Computed values

According to r2SCAN, an In2La3Mg3Pd(10-10) slab (P-62m, #189) (19.8-Å-thick slab) has a workfunction of 3.0 eV.
According to r2SCAN, an Au6ScZr2(010) slab (C2/m, #12) (23.0-Å-thick slab) has a workfunction of 4.4 eV.
In the lab, V (bcc, Im-3m) shows a work function of 4.3 eV (photoelectric emission). At the HSE06 level, a bcc vanadium metal(11-20) slab (10.7-Å-thick slab) shows a workfunction of 5.0 eV.
According to PBEsol, a (11-20)-oriented slab of Ca2CuMg2 (~8 Å thick, indexed on the ordered crystal's axes) has a workfunction of 3.4 eV.
At the PBEsol level, a Pd5Sc4Zr(110) slab (P4/mmm, #123) (9.1-Å-thick slab) shows a workfunction of 3.7 eV.
According to rMGGAC, a two-dimensional crystal of brucite-type CoH2O2 (1 ML) (remark: doubtful: the run may have ended in a false, metastable or unconverged electronic or spin state) has a workfunction of 1.6 eV.
According to r2SCAN, a MnTi2V2(101) slab (I4/mmm, #139) (11.8-Å-thick slab) has a workfunction of 3.5 eV.
According to rMS-RPBEl, a Ga5Ru6Ta(010) slab (Cmmm, #65) (19.2-Å-thick slab) has a workfunction of 4.5 eV.
At the r²SCAN+SOC level, a HfN4NbTa2(11-20) slab (P3m1, #156) (4.5-Å-thick slab) shows a workfunction of 4.0 eV.
According to r2SCAN, the (11-20) surface of V2AlC (R3m) (5.8 Å film) has a workfunction of 4.2 eV.
At the r2SCAN level, a CaSr5Zn6(100) slab (Cmmm, #65) (8.0-Å-thick slab) shows a workfunction of 2.8 eV.
According to HSE06, an Al3Ni2Ru3Ti2(110) slab (C2/m, #12) (8.0-Å-thick slab) has a workfunction of 4.4 eV.
At the r2SCAN level, an Al4MgPd5(110) slab (P4/mmm, #123) (8.6-Å-thick slab) shows a workfunction of 4.6 eV.
At the mBEEF level, an Ag5BaZn2(010) slab (Immm, #71) (11.4-Å-thick slab) shows a workfunction of 3.6 eV.
According to LDA, a Ru2Ti3(101) slab (P4/mmm, #123) (11.9-Å-thick slab) has a workfunction of 3.4 eV.
At the LDA level, a GeHfIr(11-20) slab (P63mc, #186) (10.6-Å-thick slab) (remark: doubtful: the cells may differ in a second way, such as a distortion that only some of them made, so their differences needn't come from the stated change) shows a workfunction of 4.6 eV.